When MgCo2AsP in Fmm2 (Fmm2 order) is calculated with DFT-PBEsol (remark: doubtful: the cells may be in different spin or electronic states, so their differences needn't come from the stated change), the energy relative to the I4mm ordering is 1.250 meV per atom.